Within r2SCAN, AgTaBr6 [No. 12] is found to have a r2SCAN gap without the coupling of 1.04 eV.